First-principles data

- rhombohedral potassium niobate: DFT-PBE lowest optical phonon at the zone centre (negative if imaginary) 173.7 cm⁻¹, mean electronic relative permittivity 5.131, long-wavelength refractive index (mean over directions) 2.265, birefringence (extraordinary less ordinary index) -0.125 [lab value: KNbO3 (Amm2): electronic permittivity 4.69, refractive index 2.33 (at 633 nm); KNbO3 (orthorhombic, Amm2): size of the birefringence 0.1789 (single crystal, at 532 nm)]
- cubic strontium titanate, -2% biaxial strain in the (001) plane: PET-OMAD-S (machine-learned potential) energy relative to the unstrained cell 11.58 meV/atom, mean in-plane stress, positive in tension -8.244 GPa
- W-Ti-Al compound WTiAl10 [P312], -1% uniaxial strain along [0001]: DFT-PBEsol volume 15.5 Å³ per atom
- Be-Zn compound BeZn2 [Amm2]: MACE-MPA-0 (machine-learned potential) volume 12.4 Å³ per atom
- titanium zirconium carbide (TiZrC2) [P6_3mc]: PET-MAD-S 1.6 (machine-learned potential) energy of formation -0.53 eV per atom
- scandium indium aluminum nitride (Sc2In3AlN6) [P2/m]: DFT-PBE (remark: doubtful) hole mass (harmonic mean over directions) 0.665 m_e
- PbSi4C3Ge2 [R3m]: rev-vdW-DF2 density 5.452 g/cm³, mean distance to the nearest neighbour 2.115 Å, lattice constant a 3.152 Å, lattice constant c 53.18 Å, mean distance from the Pb site to its first shell of neighbours 2.415 Å
- rhombohedral perovskite lanthanum gallate: DFT-PBE lowest optical phonon at the zone centre (negative if imaginary) 15.74 cm⁻¹
- Ti-Nb-Cu compound TiNbCu4 [Amm2], +1% biaxial strain in the (001) plane, other dimensions held: DFT-PBEsol density of states within about 0.2 eV of the Fermi level 0.645 states/eV per atom, energy relative to the unstrained cell 2.494 meV/atom, mean in-plane stress, positive in tension 3.317 GPa
- scandium chromium hydride (ScCrH2) [Pmmm]: DFT-PBE net moment 0.54 μB per atom
- Ba2TiSnO6 [P4/mmm], +2% uniaxial strain along [001], other dimensions held: MACE-MPA-0 (machine-learned potential) energy relative to the unstrained cell 4.013 meV/atom, uniaxial stress, positive in tension 4.490 GPa
- NbS2 [P-3m1]: PBE+D3(BJ) volume 18.2 Å³ per atom
- SnZn2GeO6 [C2/m], +2% uniaxial strain along [001], other dimensions held: DFT-r2SCAN energy relative to the unstrained cell 3.356 meV/atom, uniaxial stress, positive in tension 5.053 GPa
- In6NP3Sb2 [P3m1]: MS2 calculated band gap 0.00 eV
- PbSn2SiO8 [I-4m2]: revPBE volume 13.2 Å³ per atom
- Co-Pd compound Co3Pd [P-6m2]: DFT-r2SCAN net moment 1.46 μB per atom